Calculated properties

r²SCAN+rVV10 run on glassy Si0.44Al0.33Ca0.23O0.642N0.642 (remark: a learned potential made the glass) finished: ε_∞ = 3.41, zero-frequency dielectric constant = 9.29
r²SCAN+rVV10 run on glassy La0.52Al0.48O0.93N0.38 (remark: a learned potential made the glass) finished: ε_∞ = 4.32, zero-frequency dielectric constant = 21.4
r²SCAN+rVV10 run on glassy Si0.59Al0.3Zr0.11O1.044N0.538 (remark: a learned potential made the glass) finished: ε_∞ = 3.30, zero-frequency dielectric constant = 8.45
r²SCAN+rVV10 run on amorphous Al63Hf15Zr15Y7 oxynitride with 40% N (remark: a learned potential made the glass) finished: ε_∞ = 4.33, zero-frequency dielectric constant = 15.1
r²SCAN+rVV10 run on amorphous Si52Y21Mg17Al10 oxynitride with 20% N (remark: a learned potential made the glass) finished: ε_∞ = 3.16, zero-frequency dielectric constant = 10.2
r²SCAN+rVV10 run on glassy 39.3La2O3·51.9TiO2·8.9Y2O3 (remark: a learned potential made the glass) finished: ε_∞ = 4.36, zero-frequency dielectric constant = 24.8
r²SCAN+rVV10 run on amorphous Si41Ca25B19Al15 oxide (remark: a learned potential made the glass) finished: ε_∞ = 2.46, zero-frequency dielectric constant = 6.96
r²SCAN+rVV10 run on glassy Ge35Te35Se30 (remark: a learned potential made the glass) finished: ε_∞ = 11.0, zero-frequency dielectric constant = 19.3
r²SCAN+rVV10 run on amorphous Si91B9 oxide (remark: a learned potential made the glass; the cells have voids) finished: ε_∞ = 2.14, zero-frequency dielectric constant = 3.75
r²SCAN+rVV10 run on glassy Al0.92Hf0.08O0.616N0.616 (remark: a learned potential made the glass) finished: ε_∞ = 3.74, zero-frequency dielectric constant = 10.2
r²SCAN+rVV10 run on glassy Si0.9Al0.1O0.134N1.21 (remark: a learned potential made the glass) finished: ε_∞ = 3.99, zero-frequency dielectric constant = 8.54
r²SCAN+rVV10 run on glassy In15Ge15Te70 (remark: a learned potential made the glass) finished: ε_∞ = 15.7, zero-frequency dielectric constant = 31.9
r²SCAN+rVV10 run on glassy Ge22Sb22Se56 (remark: a learned potential made the glass) finished: ε_∞ = 10.7, zero-frequency dielectric constant = 24.6
r²SCAN+rVV10 run on glassy (TiO2)0.61(HfO2)0.39 (remark: a learned potential made the glass) finished: ε_∞ = 5.10, zero-frequency dielectric constant = 26.1
r²SCAN+rVV10 run on glassy 28.1Ta2O5·43.8ZrO2·15.6Y2O3·12.5Sc2O3 (remark: a learned potential made the glass) finished: ε_∞ = 4.41, zero-frequency dielectric constant = 21.5
r²SCAN+rVV10 run on glassy Si–Ti–O (31 at.% Si, 2.3 at.% Ti and 66.7 at.% O) (remark: a learned potential made the glass; the cells have voids) finished: ε_∞ = 2.20, zero-frequency dielectric constant = 4.06
r²SCAN+rVV10 run on glassy 59.3Al2O3·17.7Li2O·23TiO2 (remark: a learned potential made the glass) finished: ε_∞ = 3.06, zero-frequency dielectric constant = 10.2
r²SCAN+rVV10 run on glassy Si0.72Ca0.17Y0.11O1.291N0.323 (remark: a learned potential made the glass) finished: ε_∞ = 2.91, zero-frequency dielectric constant = 8.16
r²SCAN+rVV10 run on glassy 54.4B2O3·21.1La2O3·12.3SiO2·12.3TiO2 (remark: a learned potential made the glass) finished: ε_∞ = 3.03, zero-frequency dielectric constant = 10.5
r²SCAN+rVV10 run on glassy Hf0.55Sc0.25Al0.2O0.71N0.71 (remark: a learned potential made the glass) finished: ε_∞ = 5.39, zero-frequency dielectric constant = 22.3
r²SCAN+rVV10 run on glassy 27.6Al2O3·50.7SiO2·21.6La2O3 (remark: a learned potential made the glass) finished: ε_∞ = 3.07, zero-frequency dielectric constant = 11.5
r²SCAN+rVV10 run on glassy (In2O3)0.449(SnO2)0.551 (remark: a learned potential made the glass) finished: ε_∞ = 4.46, zero-frequency dielectric constant = 15.7
r²SCAN+rVV10 run on glassy Ge35As5Se60 (remark: a learned potential made the glass) finished: ε_∞ = 7.26, zero-frequency dielectric constant = 11.1
r²SCAN+rVV10 run on glassy 79.5ZnO·20.5Al2O3 (remark: a learned potential made the glass) finished: ε_∞ = 3.45, zero-frequency dielectric constant = 11.4
r²SCAN+rVV10 run on glassy 69.9SnO2·9.3In2O3·10.9SiO2·9.8WO3 (remark: a learned potential made the glass) finished: ε_∞ = 4.14, zero-frequency dielectric constant = 15.1
r²SCAN+rVV10 run on glassy 68.8SiO2·27.1MgO·4.2La2O3 (remark: a learned potential made the glass) finished: ε_∞ = 2.53, zero-frequency dielectric constant = 6.64
r²SCAN+rVV10 run on amorphous Zn74Al18Sn8 oxide (remark: a learned potential made the glass) finished: ε_∞ = 3.75, zero-frequency dielectric constant = 11.6
r²SCAN+rVV10 run on glassy 73.4ZrO2·19Ta2O5·7.6Nb2O5 (remark: a learned potential made the glass) finished: ε_∞ = 4.62, zero-frequency dielectric constant = 22.5
r²SCAN+rVV10 run on glassy 39.9La2O3·60.1HfO2 (remark: a learned potential made the glass) finished: ε_∞ = 4.29, zero-frequency dielectric constant = 24.7
r²SCAN+rVV10 run on glassy 44.7SiO2·19.9Al2O3·31.1TiO2·4.3P2O5 (remark: a learned potential made the glass) finished: ε_∞ = 2.96, zero-frequency dielectric constant = 8.06
r²SCAN+rVV10 run on glassy 53.8Al2O3·18.5ZrO2·16.9BaO·10.8SiO2 (remark: a learned potential made the glass) finished: ε_∞ = 3.00, zero-frequency dielectric constant = 10.2
r²SCAN+rVV10 run on glassy Ge27Te38Se35 (remark: a learned potential made the glass) finished: ε_∞ = 10.4, zero-frequency dielectric constant = 16.3